First-principles data

Formula & Case & Theory & Remark & Ge–Se distance (attacked atom to leaving atom) [Å] & Distance of the molecule's nitrogen atom from the attacked germanium atom [Å] & Distance between the attacking molecule's nitrogen and the transferring hydrogen [Å] & Separation between the departing selenium and the hydrogen being transferred [Å] \\
\hline
vitreous GeSe₂ & reaction Ge-Se + NH3 → Ge-NH2 + H-Se of one molecule with one Ge-Se bond, in the cleavage product of an individual 2.4 Å Ge–Se bond chosen for a low-lying transition state, target Ge bearing 4 Se, departing Se shared by 2 Ge, bridging angle 79° & r²SCAN+rVV10 & a learned potential made the glass & 4.01 & 1.83 & 4.40 & 1.49 \\
vitreous GeSe & reaction Ge-Se + NH3 → Ge-NH2 + H-Se of one molecule with one Ge-Se bond, at one 2.4 Å bond picked as typical, with the attacked Ge bonded to 2 Se and 2 Ge, and the leaving Se to 2 Ge at an angle of 94° to the bond, in the product & r²SCAN+rVV10 & a learned potential made the glass; other bonds change too & 4.90 & 1.97 & 3.04 & 1.48 \\